DFT results

With r2SCAN+U, we obtain for the strontium titanium oxide Sr$_4$Ti$_4$O$_{11}$ (Amm2, No. 38) a distance between the nearest titanium and oxygen atoms of 1.90 Å and a distance between the nearest strontium and oxygen atoms of 2.64 Å.
With r2SCAN+U, we obtain for the strontium lanthanum vanadium oxide SrLaVO$_4$ (I4mm, No. 107) a distance between the nearest vanadium and oxygen atoms of 1.93 Å, a distance between the nearest lanthanum and oxygen atoms of 2.31 Å and a distance between the nearest strontium and oxygen atoms of 2.43 Å.
With r2SCAN meta-GGA, we obtain for the potassium yttrium oxide KYO$_2$ (R$\bar{3}$m, No. 166) a distance between the nearest yttrium and oxygen atoms of 2.31 Å and a distance between the nearest potassium and oxygen atoms of 2.79 Å.
With r2SCAN meta-GGA, we obtain for the silver chromium oxide Ag$_2$CrO$_2$ (P$\bar{3}$m1, No. 164) a distance between the nearest chromium and oxygen atoms of 1.97 Å and a distance between the nearest silver and oxygen atoms of 2.22 Å.
With r2SCAN+U, we obtain for the barium vanadium oxide Ba$_3$VO$_5$ (P4/ncc, No. 130) a distance between the nearest vanadium and oxygen atoms of 1.79 Å and a distance between the nearest barium and oxygen atoms of 2.61 Å.
With r2SCAN meta-GGA, we obtain for the scandium germanide Sc$_5$Ge$_3$ (P6$_3$/mcm, No. 193) a distance between the nearest scandium and germanium atoms of 2.72 Å.
Calculations on LaSeCl (Pnma, No. 62) with r2SCAN+rVV10 yield a distance between the nearest lanthanum and chlorine atoms of 2.93 Å and a distance between the nearest lanthanum and selenium atoms of 3.08 Å.
With r2SCAN meta-GGA, we obtain for beta-SrNH a distance between the nearest nitrogen and hydrogen atoms of 1.03 Å and a distance between the nearest strontium and nitrogen atoms of 2.56 Å.
Calculations on ordered Hg$_{0.25}$Zn$_{0.75}$O (Pmn2$_1$, No. 31) with r2SCAN meta-GGA yield a distance between the nearest zinc and oxygen atoms of 1.96 Å and a distance between the nearest mercury and oxygen atoms of 2.25 Å.
Calculations on KMgBr$_2$Cl (P2$_1$/m, No. 11) with r2SCAN+rVV10 yield a distance between the nearest magnesium and chlorine atoms of 2.36 Å, a distance between the nearest magnesium and bromine atoms of 2.68 Å and a distance between the nearest potassium and chlorine atoms of 3.00 Å.
With r2SCAN+rVV10, we obtain for FeTe (Cmme) a distance between the nearest iron and tellurium atoms of 2.61 Å.
With r2SCAN meta-GGA, we obtain for MnGaAl3 (Imma) a distance between nearest aluminum atoms of 2.47 Å, a distance between the nearest manganese and aluminum atoms of 2.48 Å and a distance between the nearest manganese and gallium atoms of 2.49 Å.
With r2SCAN meta-GGA, we obtain for IrAsS (Pca21) a distance between the nearest arsenic and sulfur atoms of 2.31 Å and a distance between the nearest iridium and sulfur atoms of 2.41 Å.
With r2SCAN+U, we obtain for Cu$_2$CoSiO$_5$ (C2/m, No. 12) a distance between the nearest silicon and oxygen atoms of 1.61 Å, a distance between the nearest copper and oxygen atoms of 1.89 Å and a distance between the nearest cobalt and oxygen atoms of 2.06 Å.
Calculations on the titanium selenide Ti$_2$Se$_3$ (R$\bar{3}$, No. 148) with r2SCAN meta-GGA yield a distance between the nearest titanium and selenium atoms of 2.57 Å.
With r2SCAN+U, we obtain for CaFeTeO6 (P312) a distance between the nearest tellurium and oxygen atoms of 1.93 Å, a distance between the nearest iron and oxygen atoms of 1.95 Å and a distance between the nearest calcium and oxygen atoms of 2.39 Å.
With r2SCAN meta-GGA, we obtain for BiSc$_3$(BO$_3$)$_4$ (R32, No. 155) a distance between the nearest boron and oxygen atoms of 1.37 Å, a distance between the nearest scandium and oxygen atoms of 2.08 Å and a distance between the nearest bismuth and oxygen atoms of 2.44 Å.
Calculations on Sr2Pd3O8 (R-3m) with r2SCAN meta-GGA yield a distance between the nearest palladium and oxygen atoms of 2.01 Å and a distance between the nearest strontium and oxygen atoms of 2.38 Å.
With r2SCAN meta-GGA, we obtain for ZnGa$_2$Se$_3$S (P1, No. 1) a distance between the nearest gallium and sulfur atoms of 2.30 Å, a distance between the nearest zinc and sulfur atoms of 2.35 Å and a distance between the nearest gallium and selenium atoms of 2.41 Å.
With r2SCAN meta-GGA, we obtain for the scandium aluminum fluoride Sc$_2$AlF$_9$ (P$\bar{3}$m1, No. 164) a distance between the nearest aluminum and fluorine atoms of 1.81 Å and a distance between the nearest scandium and fluorine atoms of 2.00 Å.
Calculations on perovskite NaMgH$_3$ with r2SCAN meta-GGA yield a distance between the nearest magnesium and hydrogen atoms of 1.95 Å and a distance between the nearest sodium and hydrogen atoms of 2.29 Å.
Calculations on MgIn$_2$Se$_2$S$_2$ (R$\bar{3}$m, No. 166) with r2SCAN+rVV10 yield a distance between the nearest indium and sulfur atoms of 2.38 Å, a distance between the nearest indium and selenium atoms of 2.62 Å and a distance between the nearest magnesium and sulfur atoms of 2.63 Å.
Calculations on ordered In$_{0.5}$Al$_{0.5}$Se (I4/mcm, No. 140) with r2SCAN+rVV10 yield a distance between the nearest aluminum and selenium atoms of 2.39 Å and a distance between nearest indium atoms of 3.00 Å.
Calculations on NaGe$_3$P$_3$ (Pmc2$_1$, No. 26) with r2SCAN meta-GGA yield a distance between the nearest germanium and phosphorus atoms of 2.32 Å and a distance between the nearest sodium and phosphorus atoms of 2.98 Å.
Calculations on PaAs2 (P4/nmm) with r2SCAN meta-GGA yield a distance between nearest arsenic atoms of 2.83 Å and a distance between the nearest protactinium and arsenic atoms of 2.91 Å.
With r2SCAN meta-GGA, we obtain for Al5C3N (P63/mmc) a distance between the nearest aluminum and carbon atoms of 1.92 Å and a distance between the nearest aluminum and nitrogen atoms of 1.92 Å.
With r2SCAN meta-GGA, we obtain for YbAsO$_4$ (I4$_1$/amd, No. 141) a distance between the nearest arsenic and oxygen atoms of 1.69 Å and a distance between the nearest ytterbium and oxygen atoms of 2.26 Å.
With r2SCAN meta-GGA, we obtain for Sr$_3$AlHO$_4$ (I4/mcm, No. 140) a distance between the nearest aluminum and oxygen atoms of 1.77 Å, a distance between the nearest strontium and oxygen atoms of 2.45 Å and a distance between the nearest strontium and hydrogen atoms of 2.51 Å.
Calculations on Ag6SbAsS6 (R3) with r2SCAN meta-GGA yield a distance between the nearest arsenic and sulfur atoms of 2.29 Å, a distance between the nearest silver and sulfur atoms of 2.44 Å and a distance between the nearest antimony and sulfur atoms of 2.47 Å.
With r2SCAN meta-GGA, we obtain for the potassium sodium thallium fluoride K$_2$NaTlF$_6$ (Fm$\bar{3}$m, No. 225) a distance between the nearest thallium and fluorine atoms of 2.15 Å, a distance between the nearest sodium and fluorine atoms of 2.20 Å and a distance between the nearest potassium and fluorine atoms of 3.07 Å.
Calculations on the barium tin telluride BaSn$_3$Te$_4$ (Cmmm, No. 65) with r2SCAN+rVV10 yield a distance between the nearest tin and tellurium atoms of 3.15 Å and a distance between the nearest barium and tellurium atoms of 3.38 Å.
Calculations on double perovskite Ba$_2$DyNbO$_6$ with r2SCAN meta-GGA yield a distance between the nearest niobium and oxygen atoms of 2.00 Å, a distance between the nearest dysprosium and oxygen atoms of 2.24 Å and a distance between the nearest barium and oxygen atoms of 2.99 Å.